DFT results

formula, space group, system, functional, result
CuPt-ordered GaP0.5As0.5, -, -, MACE-MPA-0+D3(BJ) (machine-learned potential), minimum optical phonon frequency ω_min at the Γ point (imaginary modes negative) 72.37 cm-1
InGa2As3, No. 44, "(010) plane strained biaxially by +1%, remaining dimensions unchanged", MACE-MPA-0 (machine-learned potential), total energy per atom referenced to zero strain 2.096 meV per atom; ⟨σ_∥⟩ (tension positive) 1.283 GPa